Relaxed structures from a DFT study of a Si vacancy near the interface of Al2O3 on 4H-SiC(0001)

They can include metastable forms and reference structures, such as a clean host or a free molecule. Learned potentials proposed many of the starting structures, and made any amorphous part.

A periodic cell (Al50C75H4O81Si74, charge +1, net moment 1 μB), relaxed in r2SCAN:
284
Lattice="11.0974 0 0 -0.4268 11.0892 0 0.2194 0.2714 24.2736" pbc="T T T"
C 8.174 0.786 0.1
C 10.32 3.068 0.221
C 7.307 3.735 0.207
C 4.272 4.426 0.169
C 6.475 6.642 0.218
C 0.429 8.195 0.207
C 5.575 9.612 0.159
C 0.05 0.078 0.288
C 5.163 1.507 0.288
C 3.42 7.499 0.276
C 8.668 8.901 0.253
C 2.58 10.463 0.28
C 2.206 2.324 0.372
C 1.283 5.224 0.378
C 9.451 5.967 0.427
Si 6.476 0.254 0.756
Si 8.599 2.507 0.776
Si 5.599 3.257 0.825
Si 4.731 6.175 0.757
Si 6.881 8.388 0.774
Si 8.99 10.672 0.84
Si 0.452 1.828 0.878
Si 7.721 5.438 0.896
Si 1.694 7.005 0.866
Si 3.917 9.195 0.888
Si 0.864 9.884 0.879
Si 3.486 1.06 0.969
Si 2.63 4.043 0.995
Si 9.905 7.688 0.983
Si 10.696 4.728 1.051
C 6.463 0.286 2.66
C 8.594 2.508 2.717
C 5.597 3.252 2.739
C 4.73 6.209 2.706
C 6.895 8.431 2.703
C 9.012 10.66 2.746
C 3.475 1.045 2.818
C 0.49 1.791 2.779
C 2.612 4.013 2.845
C 7.723 5.464 2.789
C 1.743 6.96 2.78
C 9.871 7.699 2.842
C 3.887 9.194 2.771
C 0.905 9.915 2.778
C 10.707 4.73 2.887
Si 6.883 1.994 3.325
Si 5.178 7.933 3.346
Si 7.292 10.168 3.338
Si 1.762 0.546 3.41
Si 9.866 1.293 3.382
Si 3.909 2.777 3.422
Si 8.981 4.22 3.425
Si 6.012 4.974 3.379
Si 3.039 5.748 3.41
Si 8.147 7.203 3.399
Si 2.184 8.688 3.406
Si 10.283 9.436 3.411
Si 4.366 10.905 3.377
Si 0.904 3.501 3.455
Si 0.05 6.471 3.459
C 1.806 0.542 5.308
C 9.882 1.296 5.29
C 6.834 1.811 5.267
C 3.898 2.768 5.311
C 0.907 3.501 5.334
C 8.967 4.212 5.32
C 6.021 4.938 5.288
C 3.038 5.732 5.308
C 0.044 6.471 5.34
C 8.128 7.244 5.302
C 5.17 7.922 5.266
C 2.208 8.713 5.309
C 10.252 9.453 5.308
C 7.151 10.305 5.273
C 4.54 10.955 5.297
C 6.465 0.3 5.546
Si 3.548 1.033 5.911
Si 0.5 1.771 5.929
Si 8.542 2.454 5.912
Si 5.618 3.183 5.904
Si 2.617 4.002 5.932
Si 10.702 4.723 5.94
Si 7.709 5.486 5.918
Si 4.75 6.197 5.917
Si 1.769 6.969 5.941
Si 9.847 7.715 5.926
Si 6.834 8.5 5.903
Si 3.956 9.207 5.908
Si 0.896 9.922 5.926
Si 8.941 10.692 5.904
C 3.513 1.017 7.807
C 0.488 1.763 7.817
C 8.532 2.485 7.814
C 5.631 3.22 7.805
C 2.62 3.991 7.821
C 10.705 4.722 7.825
C 7.727 5.494 7.805
C 4.753 6.209 7.813
C 1.764 6.954 7.827
C 9.856 7.708 7.806
C 6.859 8.48 7.806
C 3.915 9.204 7.817
C 0.894 9.904 7.815
C 8.947 10.662 7.801
Si 10.278 2.983 8.439
Si 4.327 4.476 8.448
Si 9.435 5.985 8.447
Si 8.573 8.93 8.448
Si 10.705 11.134 8.44
Si 8.112 0.779 8.499
Si 5.178 1.537 8.494
Si 2.206 2.268 8.452
Si 7.31 3.78 8.463
Si 1.328 5.217 8.459
Si 6.45 6.714 8.463
Si 3.473 7.443 8.459
Si 0.468 8.173 8.454
Si 5.591 9.643 8.538
Si 2.601 10.406 8.459
C 5.176 1.545 10.334
C 10.263 2.978 10.318
C 4.328 4.481 10.341
C 9.453 5.998 10.317
C 6.463 6.706 10.346
C 0.478 8.157 10.345
C 8.568 8.935 10.325
C 10.716 11.111 10.321
C 8.104 0.778 10.364
C 2.199 2.271 10.358
C 7.316 3.798 10.377
C 1.327 5.198 10.363
C 3.455 7.44 10.355
C 5.579 9.652 10.402
C 2.602 10.416 10.361
Si 0.469 1.757 10.909
Si 8.547 2.512 10.918
Si 10.686 4.724 10.944
Si 8.995 10.646 10.93
Si 6.399 0.29 11.032
Si 3.473 1.051 10.98
Si 5.621 3.274 10.955
Si 2.621 3.997 10.96
Si 7.786 5.543 11.044
Si 4.761 6.217 10.956
Si 1.746 6.913 10.973
Si 9.856 7.716 10.972
Si 6.881 8.414 11.02
Si 3.858 9.158 10.982
Si 0.896 9.872 10.96
H 0.505 1.714 12.382
H 4.731 6.189 12.446
O 10.577 4.668 12.525
O 6.172 0.335 12.647
O 3.622 1.139 12.647
O 8.418 2.446 12.57
O 5.594 3.191 12.618
O 2.765 4.012 12.637
O 1.831 6.869 12.634
O 9.746 7.898 12.621
O 6.91 8.288 12.614
O 3.749 9.25 12.627
O 0.882 9.675 12.6
O 9.063 10.742 12.557
O 8 5.707 12.671
Al 4.238 10.822 13.512
Al 3.976 2.889 13.599
Al 8.119 7.435 13.578
Al 9.355 4.129 13.675
Al 1.997 8.484 13.697
Al 10.181 9.437 13.711
Al 9.569 1.055 13.771
Al 6.899 2.376 13.783
Al 2.549 5.433 13.943
O 10.326 2.636 14.13
O 10.508 11.138 14.397
O 7.963 1.037 14.616
O 5.13 1.94 14.648
O 7.738 3.784 14.599
O 8.703 8.92 14.624
O 2.712 10.164 14.605
O 3.926 4.399 14.739
O 2.874 7.097 14.733
O 2.06 1.74 14.847
O 0.466 8.744 14.783
Al 1.117 11.11 14.883
O 1.255 4.581 14.959
O 9.758 5.258 15.049
Al 0.705 2.836 15.054
O 5.161 10.447 15.142
O 7.613 6.833 15.244
Al 7.929 5.151 15.743
Al 6.687 11.182 15.787
Al 0.129 5.517 15.988
Al 3.832 9.621 16.082
Al 8.146 8.394 16.231
Al 4.746 1.397 16.271
Al 4.444 4.415 16.426
Al 2.842 7.176 16.496
O 10.964 2.404 16.623
O 0.981 6.902 16.646
Al 0.376 8.628 16.615
O 0.597 10.713 16.611
O 6.239 4.397 16.755
O 4.532 8.008 16.827
O 2.314 8.9 16.849
O 6.407 1.391 16.897
O 7.37 10.019 16.904
O 3.476 11.134 17.026
O 4.058 2.796 17.146
O 9.705 8.467 17.153
O 8.891 5.076 17.318
O 3.256 5.548 17.27
Al 0.237 0.971 17.578
O 0.345 4.714 17.636
Al 6.856 2.959 17.696
Al 10.04 3.58 17.749
O 7.293 7.449 17.718
Al 1.921 10.464 17.858
O 8.536 2.633 18.085
Al 5.63 7.782 18.209
O 1.854 1.123 18.379
Al 1.876 5.186 18.414
Al 8.648 6.487 18.365
O 9.66 11.223 18.539
Al 3.285 2.139 18.592
O 0.581 9.083 18.61
Al 7.12 10.315 18.688
O 5.541 9.487 18.886
Al 9.9 9.089 18.98
O 10.648 2.606 19.214
O 2.382 3.578 19.209
Al 9.152 1.463 19.395
O 6.164 3.464 19.354
O 9.828 7.248 19.425
O 2.69 10.014 19.353
O 4.606 1.194 19.471
O 5.358 6.46 19.512
O 7.373 0.817 19.552
O 8.184 9.299 19.61
O 1.689 6.451 19.681
Al 4.306 10.476 19.671
O 8.137 5.512 19.767
Al 1.78 8.428 19.828
Al 6.476 5.12 19.942
Al 1.017 2.843 20.11
Al 5.924 2.05 20.45
O 3.384 8.138 20.598
Al 9.436 6.289 20.924
O 10.206 9.705 20.942
O 1.522 1.37 21.036
Al 4.422 6.893 21.053
O 9.627 1.17 21.192
O 0.675 4.186 21.183
Al 1.505 5.819 21.426
Al 8.519 9.184 21.404
O 4.513 10.335 21.434
Al 11.162 0.264 21.483
O 1.366 9.093 21.517
O 4.423 2.56 21.597
O 3.419 5.474 21.596
O 11.024 6.845 21.739
O 8.283 7.397 21.714
O 7.208 2.342 21.785
O 6.444 5.145 21.78
O 5.726 7.879 21.849
O 9.251 4.691 22.017
Al 3.026 9.332 22.036
O 7.274 10.362 21.959
Al 2.988 1.441 22.12
Al 8.267 0.946 22.363
Al 7.659 3.957 22.512
Al -0.003 8.523 22.526
Al 5.758 9.599 22.469
Al 3.937 4.067 22.606
Al 6.882 6.784 22.562
Al 10.846 4.201 22.731
O 2.753 10.959 23.032
O 0.392 0.354 23.139
O 3.509 8.035 23.122
O 9.37 9.149 23.114
O 2.603 2.818 23.171
O 1.229 5.254 23.222
H 5.342 1.786 23.468
H 9.724 6.285 23.613

A periodic cell (Al50C75H4O81Si74, charge +1, net moment 1 μB), relaxed in r2SCAN:
284
Lattice="11.0974 0 0 -0.4268 11.0892 0 0.2194 0.2714 24.2736" pbc="T T T"
C 8.173 0.784 0.115
C 10.322 3.067 0.209
C 7.308 3.734 0.202
C 4.272 4.429 0.165
C 6.475 6.642 0.213
C 0.428 8.194 0.201
C 5.578 9.618 0.174
C 0.056 0.078 0.274
C 5.172 1.504 0.311
C 3.419 7.506 0.271
C 8.67 8.9 0.252
C 2.578 10.47 0.272
C 2.209 2.326 0.364
C 1.284 5.222 0.365
C 9.452 5.966 0.42
Si 6.483 0.25 0.798
Si 8.604 2.509 0.777
Si 5.603 3.261 0.829
Si 4.733 6.175 0.758
Si 6.881 8.382 0.779
Si 8.993 10.668 0.845
Si 0.455 1.831 0.875
Si 7.723 5.435 0.893
Si 1.695 7.002 0.862
Si 3.918 9.195 0.897
Si 0.869 9.876 0.88
Si 3.488 1.062 0.975
Si 2.635 4.044 0.995
Si 10.698 4.726 1.044
Si 9.907 7.683 0.982
C 6.468 0.289 2.742
C 8.601 2.513 2.708
C 5.591 3.263 2.733
C 4.726 6.216 2.701
C 6.896 8.422 2.697
C 9.027 10.661 2.738
C 3.469 1.052 2.818
C 0.488 1.794 2.772
C 2.611 4.015 2.841
C 7.724 5.459 2.783
C 1.743 6.958 2.771
C 9.873 7.697 2.838
C 3.886 9.194 2.769
C 0.911 9.916 2.77
C 10.712 4.732 2.876
Si 6.894 2.029 3.35
Si 1.755 0.549 3.416
Si 9.866 1.295 3.384
Si 3.909 2.779 3.431
Si 8.992 4.224 3.427
Si 6.011 4.984 3.384
Si 3.04 5.749 3.414
Si 8.153 7.191 3.402
Si 5.179 7.935 3.354
Si 2.184 8.68 3.41
Si 10.295 9.429 3.414
Si 7.322 10.141 3.359
Si 4.344 10.899 3.415
Si 0.905 3.503 3.456
Si 0.053 6.467 3.458
C 6.925 2.224 5.205
C 7.458 10.005 5.211
C 1.747 0.553 5.306
C 9.868 1.299 5.288
C 3.889 2.776 5.316
C 0.905 3.506 5.333
C 9.01 4.247 5.315
C 6.007 4.997 5.285
C 3.034 5.736 5.309
C 0.049 6.466 5.333
C 8.153 7.194 5.296
C 5.166 7.936 5.268
C 2.176 8.671 5.304
C 10.302 9.43 5.302
C 4.146 10.848 5.258
Si 3.457 1.062 5.948
Si 0.473 1.786 5.944
Si 8.588 2.518 5.943
Si 5.585 3.27 5.937
Si 2.609 4.009 5.945
Si 7.716 5.471 5.931
Si 4.734 6.223 5.934
Si 9.857 7.706 5.934
Si 6.854 8.419 5.941
Si 3.893 9.158 5.946
Si 0.911 9.917 5.94
Si 9.021 10.677 5.938
Si 10.716 4.74 5.951
Si 1.753 6.955 5.953
C 3.451 1.047 7.819
C 0.476 1.776 7.824
C 8.573 2.519 7.82
C 5.602 3.272 7.814
C 2.61 4.002 7.828
C 10.713 4.735 7.83
C 7.729 5.48 7.81
C 4.742 6.221 7.821
C 1.753 6.946 7.833
C 9.858 7.706 7.808
C 6.866 8.424 7.817
C 3.88 9.162 7.829
C 0.908 9.903 7.82
C 9.011 10.657 7.809
C 6.434 0.288 7.983
Si 8.157 0.793 8.436
Si 5.152 1.554 8.427
Si 8.572 8.93 8.449
Si 10.726 11.133 8.448
Si 2.182 2.279 8.462
Si 10.282 3.004 8.45
Si 7.306 3.774 8.466
Si 4.318 4.497 8.456
Si 1.324 5.223 8.471
Si 9.434 5.985 8.453
Si 6.453 6.698 8.471
Si 3.455 7.441 8.471
Si 0.469 8.176 8.46
Si 5.583 9.632 8.47
Si 2.607 10.411 8.464
C 8.118 0.781 10.34
C 5.166 1.554 10.306
C 10.266 2.987 10.328
C 4.321 4.488 10.347
C 9.451 6 10.322
C 8.567 8.937 10.324
C 10.725 11.116 10.327
C 2.191 2.28 10.367
C 7.315 3.795 10.377
C 1.323 5.204 10.371
C 6.46 6.698 10.354
C 3.448 7.438 10.365
C 0.477 8.162 10.351
C 5.577 9.643 10.38
C 2.606 10.421 10.365
Si 0.469 1.762 10.918
Si 8.549 2.504 10.91
Si 5.615 3.268 10.939
Si 8.995 10.654 10.921
Si 6.398 0.29 10.983
Si 3.48 1.063 10.971
Si 2.617 4.002 10.963
Si 10.686 4.728 10.954
Si 7.783 5.538 11.048
Si 4.757 6.217 10.966
Si 1.744 6.917 10.981
Si 9.853 7.721 10.972
Si 6.871 8.417 11.012
Si 3.869 9.158 10.975
Si 0.902 9.88 10.963
H 0.499 1.715 12.392
O 10.583 4.676 12.536
H 4.726 6.192 12.456
O 6.174 0.34 12.612
O 3.626 1.15 12.644
O 8.424 2.442 12.566
O 5.599 3.194 12.607
O 2.765 4.016 12.641
O 1.825 6.871 12.641
O 9.744 7.9 12.623
O 6.908 8.284 12.609
O 3.749 9.252 12.625
O 0.884 9.683 12.605
O 9.068 10.741 12.552
O 8.006 5.699 12.677
Al 4.248 10.828 13.488
Al 3.994 2.899 13.582
Al 8.116 7.435 13.572
Al 9.351 4.132 13.671
Al 2.003 8.489 13.69
Al 10.172 9.443 13.704
Al 9.566 1.059 13.76
Al 6.901 2.372 13.765
Al 2.55 5.435 13.939
O 10.322 2.639 14.136
O 10.497 11.139 14.404
O 7.961 1.036 14.609
O 5.137 1.948 14.641
O 7.735 3.78 14.598
O 8.698 8.922 14.622
O 2.713 10.16 14.605
O 3.931 4.403 14.734
O 2.877 7.098 14.733
O 0.465 8.75 14.78
O 2.049 1.724 14.863
Al 1.11 11.097 14.872
O 1.259 4.576 14.963
Al 0.704 2.83 15.054
O 9.757 5.256 15.054
O 5.157 10.46 15.137
O 7.613 6.833 15.244
Al 7.929 5.148 15.736
Al 6.688 11.183 15.78
Al 0.131 5.515 15.982
Al 3.827 9.625 16.07
Al 8.146 8.393 16.225
Al 4.745 1.391 16.256
Al 4.444 4.413 16.419
Al 2.845 7.176 16.492
O 10.961 2.402 16.63
O 0.982 6.9 16.646
Al 0.376 8.627 16.605
O 0.596 10.7 16.611
O 6.236 4.399 16.756
O 4.535 8.014 16.822
O 6.404 1.387 16.897
O 2.314 8.898 16.853
O 7.368 10.02 16.904
O 3.476 11.133 17.03
O 4.059 2.792 17.137
O 9.705 8.469 17.151
O 8.88 5.067 17.32
O 3.258 5.548 17.268
Al 0.235 0.958 17.561
O 0.339 4.715 17.636
Al 6.855 2.958 17.684
Al 10.035 3.578 17.747
O 7.295 7.452 17.72
Al 1.922 10.46 17.856
O 8.532 2.624 18.081
Al 5.631 7.785 18.2
O 1.846 1.12 18.38
Al 1.874 5.186 18.403
Al 8.647 6.482 18.359
O 9.665 11.227 18.546
Al 3.283 2.134 18.577
O 0.58 9.083 18.615
Al 7.118 10.318 18.684
O 5.542 9.486 18.891
Al 9.897 9.083 18.968
O 10.632 2.622 19.231
O 2.383 3.575 19.2
Al 9.152 1.467 19.395
O 6.167 3.461 19.35
O 9.825 7.247 19.421
O 2.689 10.014 19.357
O 4.601 1.196 19.475
O 5.361 6.46 19.506
O 7.368 0.817 19.56
O 8.187 9.308 19.611
O 1.692 6.45 19.677
Al 4.305 10.479 19.666
O 8.137 5.513 19.767
Al 1.781 8.427 19.823
Al 6.476 5.116 19.932
Al 1.018 2.841 20.099
Al 5.934 2.044 20.439
O 3.383 8.136 20.599
Al 9.435 6.289 20.918
O 1.522 1.37 21.039
Al 4.427 6.892 21.039
O 10.208 9.697 20.955
O 9.624 1.161 21.2
O 0.685 4.183 21.18
Al 1.509 5.817 21.415
Al 8.515 9.185 21.4
O 4.511 10.337 21.435
Al 11.163 0.262 21.473
O 1.368 9.093 21.516
O 4.433 2.56 21.603
O 3.424 5.477 21.595
O 11.024 6.842 21.735
O 8.283 7.397 21.713
O 7.21 2.339 21.789
O 6.442 5.144 21.776
O 5.723 7.88 21.85
O 9.252 4.69 22.013
Al 3.027 9.333 22.026
O 7.27 10.359 21.968
Al 2.997 1.445 22.109
Al 8.262 0.942 22.368
Al 7.66 3.958 22.506
Al -0.009 8.525 22.512
Al 5.752 9.6 22.475
Al 3.945 4.069 22.6
Al 6.881 6.783 22.556
Al 10.848 4.201 22.72
O 2.75 10.964 23.033
O 0.386 0.344 23.136
O 3.516 8.05 23.125
O 9.364 9.147 23.117
O 2.607 2.818 23.169
O 1.232 5.255 23.215
H 5.372 1.759 23.49
H 9.724 6.287 23.606

A periodic cell (Al50C75H4O81Si74, charge -1, net moment 1 μB), relaxed in r2SCAN:
284
Lattice="11.0974 0 0 -0.4268 11.0892 0 0.2194 0.2714 24.2736" pbc="T T T"
C 8.174 0.786 0.113
C 10.325 3.069 0.213
C 7.309 3.735 0.204
C 4.271 4.43 0.164
C 6.478 6.642 0.217
C 0.433 8.195 0.21
C 5.58 9.618 0.173
C 0.055 0.078 0.287
C 5.169 1.505 0.304
C 3.424 7.502 0.272
C 8.673 8.902 0.254
C 2.584 10.464 0.285
C 2.208 2.324 0.375
C 1.287 5.226 0.376
C 9.453 5.968 0.424
Si 6.48 0.255 0.806
Si 8.605 2.51 0.784
Si 5.598 3.26 0.832
Si 4.732 6.178 0.766
Si 6.884 8.387 0.789
Si 0.455 1.828 0.886
Si 7.723 5.437 0.903
Si 1.7 7.005 0.873
Si 3.92 9.195 0.904
Si 0.87 9.887 0.891
Si 8.998 10.672 0.851
Si 3.489 1.061 0.984
Si 2.632 4.044 1.002
Si 9.907 7.689 0.993
Si 10.7 4.729 1.052
C 6.469 0.289 2.725
C 8.604 2.513 2.704
C 5.591 3.263 2.728
C 4.729 6.215 2.702
C 6.898 8.425 2.698
C 9.023 10.66 2.74
C 3.474 1.05 2.821
C 0.489 1.793 2.777
C 2.613 4.016 2.845
C 7.726 5.46 2.787
C 1.746 6.96 2.776
C 9.874 7.698 2.844
C 3.892 9.194 2.769
C 0.914 9.916 2.778
C 10.713 4.732 2.88
Si 6.89 2.024 3.345
Si 1.761 0.55 3.426
Si 9.863 1.291 3.39
Si 3.91 2.776 3.433
Si 8.99 4.221 3.432
Si 6.01 4.983 3.387
Si 3.042 5.75 3.417
Si 8.149 7.197 3.412
Si 5.181 7.941 3.359
Si 2.192 8.686 3.421
Si 10.294 9.436 3.424
Si 7.312 10.152 3.382
Si 4.354 10.902 3.448
Si 0.905 3.501 3.461
Si 0.055 6.471 3.464
C 6.928 2.228 5.187
C 7.423 10.036 5.217
C 1.751 0.554 5.312
C 9.868 1.292 5.291
C 3.891 2.771 5.316
C 0.906 3.502 5.335
C 9.013 4.238 5.319
C 6.006 4.996 5.288
C 3.036 5.732 5.311
C 0.052 6.463 5.338
C 8.151 7.188 5.304
C 5.169 7.936 5.269
C 2.187 8.667 5.312
C 10.307 9.431 5.31
C 4.208 10.863 5.269
Si 3.49 1.031 5.933
Si 0.474 1.773 5.937
Si 8.585 2.506 5.932
Si 5.592 3.261 5.926
Si 2.615 4.001 5.938
Si 10.718 4.736 5.946
Si 7.722 5.469 5.924
Si 4.742 6.228 5.926
Si 1.758 6.957 5.947
Si 9.857 7.705 5.928
Si 6.861 8.442 5.925
Si 3.913 9.19 5.929
Si 0.917 9.91 5.932
Si 8.997 10.661 5.924
C 3.454 1.041 7.817
C 0.475 1.772 7.824
C 8.57 2.509 7.818
C 5.604 3.262 7.81
C 2.612 3.997 7.826
C 10.714 4.729 7.83
C 7.73 5.476 7.81
C 4.744 6.217 7.82
C 1.755 6.942 7.833
C 9.86 7.701 7.809
C 6.865 8.424 7.816
C 3.884 9.162 7.829
C 0.91 9.9 7.821
C 9.008 10.653 7.808
C 6.432 0.279 7.956
Si 8.128 0.774 8.423
Si 5.173 1.523 8.414
Si 2.188 2.268 8.448
Si 10.278 2.994 8.439
Si 4.324 4.489 8.442
Si 9.434 5.981 8.445
Si 8.569 8.928 8.44
Si 10.72 11.126 8.435
Si 7.307 3.764 8.452
Si 1.327 5.218 8.46
Si 6.456 6.702 8.46
Si 3.461 7.446 8.459
Si 0.471 8.174 8.452
Si 5.59 9.657 8.457
Si 2.614 10.408 8.454
C 8.124 0.778 10.346
C 5.163 1.554 10.309
C 10.267 2.984 10.324
C 4.323 4.484 10.341
C 9.453 5.996 10.321
C 8.567 8.932 10.325
C 10.724 11.113 10.323
C 2.19 2.277 10.364
C 7.318 3.788 10.374
C 1.325 5.201 10.368
C 6.464 6.692 10.355
C 3.45 7.435 10.363
C 0.479 8.16 10.352
C 5.578 9.634 10.392
C 2.608 10.419 10.367
Si 0.469 1.758 10.906
Si 8.55 2.495 10.898
Si 5.615 3.261 10.924
Si 2.62 3.998 10.949
Si 10.689 4.723 10.945
Si 8.992 10.652 10.911
Si 6.398 0.289 10.972
Si 3.483 1.065 10.963
Si 7.785 5.528 11.038
Si 4.758 6.212 10.954
Si 1.747 6.914 10.97
Si 9.853 7.719 10.963
Si 6.867 8.413 11.01
Si 3.872 9.156 10.968
Si 0.904 9.882 10.953
H 0.492 1.709 12.383
H 4.721 6.182 12.448
O 10.593 4.668 12.532
O 6.175 0.351 12.615
O 3.623 1.155 12.649
O 8.431 2.447 12.567
O 5.608 3.2 12.603
O 2.77 4.017 12.635
O 1.828 6.868 12.64
O 9.749 7.892 12.623
O 6.915 8.268 12.612
O 3.732 9.247 12.629
O 0.879 9.69 12.604
O 9.075 10.73 12.551
O 8.021 5.676 12.679
Al 4.244 10.833 13.475
Al 4.014 2.91 13.559
Al 9.339 4.129 13.646
Al 8.127 7.423 13.563
Al 9.562 1.061 13.745
Al 6.901 2.361 13.747
Al 2.016 8.498 13.669
Al 10.166 9.447 13.685
Al 2.548 5.437 13.921
O 10.314 2.639 14.138
O 10.478 11.137 14.416
O 7.96 1.032 14.607
O 5.134 1.957 14.642
O 7.73 3.771 14.601
O 8.705 8.911 14.623
O 2.714 10.16 14.609
O 3.931 4.406 14.73
O 2.879 7.098 14.73
O 0.473 8.773 14.777
O 2.027 1.697 14.887
Al 1.092 11.069 14.867
Al 0.697 2.821 15.049
O 1.262 4.568 14.96
O 9.756 5.247 15.046
O 5.152 10.465 15.138
O 7.616 6.826 15.243
Al 7.938 5.142 15.727
Al 6.683 11.186 15.779
Al 0.131 5.508 15.973
Al 3.821 9.625 16.066
Al 4.736 1.389 16.249
Al 8.145 8.39 16.222
Al 4.437 4.409 16.415
Al 2.838 7.174 16.487
O 10.952 2.406 16.633
O 0.971 6.902 16.629
Al 0.369 8.63 16.6
O 0.584 10.685 16.616
O 6.226 4.396 16.763
O 4.531 8.011 16.824
O 6.395 1.388 16.896
O 2.312 8.893 16.856
O 7.364 10.02 16.899
O 3.47 11.131 17.029
O 4.049 2.789 17.137
O 9.7 8.466 17.155
O 8.883 5.074 17.316
O 3.249 5.546 17.267
Al 0.228 0.954 17.551
O 0.339 4.718 17.634
Al 6.843 2.956 17.692
Al 10.031 3.582 17.75
O 7.287 7.451 17.717
Al 1.917 10.455 17.856
O 8.523 2.635 18.085
Al 5.623 7.783 18.208
O 1.839 1.116 18.369
Al 1.871 5.183 18.41
Al 8.641 6.485 18.36
O 9.651 11.238 18.534
Al 3.275 2.127 18.579
O 0.579 9.076 18.617
Al 7.12 10.317 18.683
O 5.539 9.489 18.885
Al 9.899 9.081 18.984
O 10.624 2.633 19.235
O 2.374 3.57 19.199
Al 9.145 1.471 19.398
O 6.155 3.465 19.356
O 9.824 7.241 19.421
O 2.685 10.019 19.358
O 7.367 0.816 19.548
O 4.599 1.195 19.471
O 5.355 6.465 19.517
O 8.182 9.299 19.608
O 1.689 6.449 19.679
Al 4.304 10.476 19.673
O 8.131 5.512 19.761
Al 1.78 8.428 19.832
Al 6.47 5.121 19.943
Al 1.008 2.846 20.109
Al 5.912 2.054 20.456
O 3.386 8.142 20.593
Al 9.434 6.287 20.924
O 10.204 9.713 20.926
O 1.516 1.372 21.03
Al 4.423 6.902 21.07
O 9.617 1.168 21.197
O 0.679 4.189 21.182
Al 1.507 5.82 21.428
Al 8.522 9.188 21.407
O 4.519 10.332 21.434
Al 11.154 0.266 21.484
O 1.365 9.086 21.52
O 4.418 2.559 21.599
O 3.421 5.472 21.59
O 11.023 6.848 21.733
O 8.282 7.398 21.708
O 7.205 2.343 21.783
O 6.447 5.149 21.778
O 5.733 7.886 21.85
O 9.253 4.692 22.008
Al 3.026 9.337 22.042
O 7.275 10.364 21.96
Al 2.976 1.443 22.128
Al 8.261 0.947 22.382
Al 7.659 3.959 22.518
Al 0.004 8.516 22.545
Al 5.76 9.605 22.487
Al 3.931 4.068 22.616
Al 6.885 6.787 22.57
Al 10.849 4.206 22.735
O 2.756 10.96 23.027
O 0.404 0.354 23.134
O 3.514 8.028 23.111
O 9.377 9.149 23.107
O 2.594 2.823 23.168
O 1.234 5.263 23.215
H 5.363 1.76 23.485
H 9.723 6.289 23.61
